formula & space group & system & method & remark & result & measured \\
\hline
Al4BSb5 & R3m & - & LDA & - & electronic density of states near the Fermi level (within about 0.2 eV) 0.033 states/eV per atom & - \\
Cs3O4F & I4/mmm & on the lattice of Rb3O4F & PBEsol & - & electronic density of states near the Fermi level (within about 0.2 eV) 1.057 states/eV per atom & - \\
Ir$_2$ZrCa & P4/mmm & - & HSE06 & doubtful & electronic density of states near the Fermi level (within about 0.2 eV) 0.311 states/eV per atom; mean magnitude of the group velocity on the Fermi surface 6.255 10⁵ m/s & - \\
Pr2Co3CuB4 & C222 & - & r²SCAN+SOC & - & electronic density of states near the Fermi level (within about 0.2 eV) 0.554 states/eV per atom; maximum site-projected spin moment 1.902 Bohr magnetons; max. abs. orbital moment on a single atom 0.427 Bohr magnetons & - \\
Zr$_3$HfCN$_2$ & Imm2 & - & r²SCAN+SOC & - & electronic density of states near the Fermi level (within about 0.2 eV) 0.579 states/eV per atom & - \\
Ru$_2$SrGe$_2$ & I4/mmm & - & HSE06 & - & electronic density of states near the Fermi level (within about 0.2 eV) 0.149 states/eV per atom & - \\
AuGeAs$_2$ & C2/m & +1.5% biaxial strain in the (010) plane, other dimensions held & MVS & - & electronic density of states near the Fermi level (within about 0.2 eV) 0.306 states/eV per atom; mean magnitude of the group velocity on the Fermi surface 9.157 10⁵ m/s & - \\
SrAuIn2Ge & I4mm & -0.5% uniaxial strain along [110] & PBEsol & - & electronic density of states near the Fermi level (within about 0.2 eV) 0.259 states/eV per atom; energy relative to the unstrained structure 0.146 meV per atom; uniaxial stress σ (positive in tension) -0.390 GPa & - \\
Ga3SbNAs3 & Amm2 & - & LDA & - & electronic density of states near the Fermi level (within about 0.2 eV) 0.351 states/eV per atom & - \\
CuRu$_3$Si$_2$ & P4/mmm & - & SCAN & - & electronic density of states near the Fermi level (within about 0.2 eV) 0.730 states/eV per atom & - \\
IrMoSi & Imma & - & r²SCAN & - & electronic density of states near the Fermi level (within about 0.2 eV) 0.516 states/eV per atom; unscreened plasma energy averaged over polarisation directions 4.379 eV; bulk resistivity × MFP, directional mean 12.09 10⁻¹⁶ Ω m² & - \\
Cd2Zn & C2/m & - & r²SCAN & - & electronic density of states near the Fermi level (within about 0.2 eV) 0.299 states/eV per atom & - \\
ordered Ge$_{0.5}$Si$_{0.5}$TiSb & P$\bar{4}$m2 & - & r²SCAN & - & electronic density of states near the Fermi level (within about 0.2 eV) 0.430 states/eV per atom; unscreened plasma energy averaged over polarisation directions 4.001 eV; intraband plasma energy for polarisation parallel to the basal plane 4.601 eV; c-axis Drude plasma frequency 2.387 eV; bulk resistivity × MFP, directional mean 16.78 10⁻¹⁶ Ω m²; in-plane ρ$_0$ × λ (⊥ c) 12.77 10⁻¹⁶ Ω m² & - \\
Al$_4$Ni$_3$Ru & Im$\bar{3}$m & - & r²SCAN & - & electronic density of states near the Fermi level (within about 0.2 eV) 0.449 states/eV per atom & - \\
WTaS$_2$Se$_2$ & P3m1 & - & r²SCAN+D3(BJ) & - & electronic density of states near the Fermi level (within about 0.2 eV) 0.416 states/eV per atom & - \\
InScMg$_2$ & P4/mmm & - & LDA & - & electronic density of states near the Fermi level (within about 0.2 eV) 0.586 states/eV per atom; mean magnitude of the group velocity on the Fermi surface 5.391 10⁵ m/s & - \\
ordered Zr$_{0.5}$Ti$_{0.5}$NbN$_2$ & Pmm2 & - & vdW-DF3-opt1 & - & electronic density of states near the Fermi level (within about 0.2 eV) 0.376 states/eV per atom & - \\
Sc6Ga2N & Fm-3m & - & AM05 & - & electronic density of states near the Fermi level (within about 0.2 eV) 0.868 states/eV per atom & - \\
InPd$_2$Mn & Fm$\bar{3}$m & at 10 GPa & r²SCAN & - & electronic density of states near the Fermi level (within about 0.2 eV) 0.396 states/eV per atom; mean magnitude of the group velocity on the Fermi surface 8.559 10⁵ m/s; degree of spin polarisation around E$_F$ -18.52 %; maximum site-projected spin moment 4.212 Bohr magnetons & InPd2Mn (cubic, Fm-3m) at ambient pressure: ordered moment 4.3 μB (for Mn, 4.2 K) \\
AuPdCa & Imma & - & optB88-vdW & - & electronic density of states near the Fermi level (within about 0.2 eV) 0.328 states/eV per atom & - \\
Al$_5$N$_2$P$_2$As & R3m & - & PBEsol & - & electronic density of states near the Fermi level (within about 0.2 eV) 0.077 states/eV per atom; Hill-averaged shear modulus G$_H$ 44.14 GPa; Young's modulus E in the Hill approximation 115.4 GPa; c$_{11}$ 150.8 GPa; c$_{12}$ 63.55 GPa; c$_{13}$ 62.44 GPa & - \\
V$_2$ZrScSb$_2$ & I4mm & - & r²SCAN+SOC & - & electronic density of states near the Fermi level (within about 0.2 eV) 0.529 states/eV per atom & - \\
purple plague (AuAl2) & Fm-3m & +2.4% biaxial strain in the (001) plane & r²SCAN-L & - & electronic density of states near the Fermi level (within about 0.2 eV) 0.311 states/eV per atom; mean magnitude of the group velocity on the Fermi surface 10.42 10⁵ m/s; energy relative to the unstrained structure 7.094 meV per atom; average of the two in-plane principal stresses (tension taken as positive) 2.766 GPa & - \\
La4SnP & P4/mmm & - & MS1 & - & electronic density of states near the Fermi level (within about 0.2 eV) 0.848 states/eV per atom & - \\
AlNi$_2$Sc & P6$_3$/mmc & - & LAK & - & electronic density of states near the Fermi level (within about 0.2 eV) 0.795 states/eV per atom & - \\
HfSTe & C2/m & - & rev-vdW-DF2 & - & electronic density of states near the Fermi level (within about 0.2 eV) 0.137 states/eV per atom & - \\
Nb2MoZn & P4/mmm & - & BLYP & - & electronic density of states near the Fermi level (within about 0.2 eV) 0.594 states/eV per atom & - \\
GaCuIr$_2$ & Fm$\bar{3}$m & - & r²SCAN & - & electronic density of states near the Fermi level (within about 0.2 eV) 0.911 states/eV per atom; mean magnitude of the group velocity on the Fermi surface 4.060 10⁵ m/s & - \\
Ir$_3$Ta & P6$_3$/mmc & - & r²SCAN+rVV10 & - & electronic density of states near the Fermi level (within about 0.2 eV) 0.329 states/eV per atom & - \\
Bi$_4$YLa$_3$ & Cmmm & - & r²SCAN & - & electronic density of states near the Fermi level (within about 0.2 eV) 0.088 states/eV per atom & - \\
AlGaNbTi & Pmmm & - & PBEsol & - & electronic density of states near the Fermi level (within about 0.2 eV) 0.556 states/eV per atom; mean magnitude of the group velocity on the Fermi surface 4.822 10⁵ m/s & - \\
ordered Ta$_{1.5}$Nb$_{2.5}$Pt & Amm2 & +1.2% shear strain between [010] and [100] & HISS & - & electronic density of states near the Fermi level (within about 0.2 eV) 0.782 states/eV per atom; energy relative to the unstrained structure 0.493 meV per atom; shear stress τ 0.563 GPa & - \\